Calculations on the etch step (*Si)(*SiH)2Si(OH) + H2O(g) + H2O(g) → (*Si)(*SiH)Si(OH)2 + *SiH2 + H2O(g) (H2O breaking the Si-Si chain bond, with a second H2O as the proton's relay) on Si(110), with one H on each top Si atom (1.25 nm² cell) with r2SCAN+rVV10 yield a lower bound on the imaginary frequency of the transition state of 827 cm-1.